Relaxed structures from a DFT study of the reaction SiH4* + Cl* → SiH3* + HCl* on Si-terminated tetragonal MoSi2(112) precovered with 4.8 Cl per nm²

They can include metastable forms and reference structures, such as a clean host or a free molecule. Learned potentials proposed many of the starting structures, and made any amorphous part.

A slab (Cl6Mo24Si60), relaxed in rev-vdW-DF2 with the first 48 atoms held:
90
Lattice="12.8556 0 0 -3.222 9.6417 0 0 0 25" pbc="T T F"
Si 3.178 3.18 6
Si 9.606 3.18 6
Si -0.039 6.394 6
Si 6.389 6.394 6
Si 3.172 9.608 6
Si 9.6 9.608 6
Si 5.609 2.397 6.673
Si 12.036 2.397 6.673
Si 2.392 5.611 6.673
Si 8.82 5.611 6.673
Si -0.825 8.825 6.673
Si 5.603 8.825 6.673
Mo 1.581 1.583 7.321
Mo 8.009 1.583 7.321
Mo 4.793 4.797 7.321
Mo 11.22 4.797 7.321
Mo 1.576 8.011 7.321
Mo 8.004 8.011 7.321
Si 3.982 0.769 7.968
Si 10.41 0.769 7.968
Si 0.765 3.983 7.968
Si 7.193 3.983 7.968
Si 3.977 7.197 7.968
Si 10.404 7.197 7.968
Si 3.196 3.199 8.641
Si 9.624 3.199 8.641
Si -0.02 6.413 8.641
Si 6.407 6.413 8.641
Si 3.191 9.627 8.641
Si 9.619 9.627 8.641
Mo 5.597 2.385 9.289
Mo 12.024 2.385 9.289
Mo 2.38 5.599 9.289
Mo 8.808 5.599 9.289
Mo -0.836 8.813 9.289
Mo 5.591 8.813 9.289
Si 1.57 1.571 9.937
Si 7.997 1.571 9.937
Si 4.781 4.785 9.937
Si 11.209 4.785 9.937
Si 1.564 7.999 9.937
Si 7.992 7.999 9.937
Si 4 0.787 10.609
Si 10.428 0.787 10.609
Si 0.784 4.001 10.609
Si 7.212 4.001 10.609
Si 3.995 7.215 10.609
Si 10.423 7.215 10.609
Mo 6.407 6.415 11.247
Mo 9.607 9.614 11.239
Mo 3.191 3.193 11.254
Mo 9.625 3.189 11.265
Mo -0.025 6.407 11.251
Mo 3.18 9.629 11.252
Si 5.62 2.398 11.848
Si -0.833 8.855 11.844
Si 2.388 5.615 11.859
Si 8.84 5.611 11.851
Si 5.599 8.824 11.862
Si 12.032 2.392 11.996
Si 4.788 4.795 12.746
Si 11.24 4.808 12.714
Si 1.579 8.007 12.738
Si 8.003 8.013 12.743
Si 1.559 1.587 12.755
Si 8.002 1.591 12.762
Mo 7.209 4.012 13.12
Mo 4.001 7.224 13.12
Mo 10.428 7.233 13.148
Mo 4.027 0.806 13.161
Mo 10.417 0.759 13.159
Mo 0.843 4.055 13.176
Si 3.206 3.178 13.818
Si 9.549 3.312 13.836
Si -0.035 6.39 13.826
Si 6.34 6.405 13.821
Si 3.167 9.609 13.832
Si 9.621 9.634 13.839
Si -0.716 8.809 14.306
Si 5.632 2.506 14.46
Si 2.514 5.66 14.46
Si 8.687 5.816 14.451
Si 5.579 8.905 14.481
Si 11.133 1.955 15.128
Cl 0.016 3.238 15.45
Cl 8.795 5.806 16.54
Cl 5.664 2.48 16.55
Cl 2.457 5.628 16.553
Cl 5.452 8.667 16.557
Cl 10.607 1.82 17.113
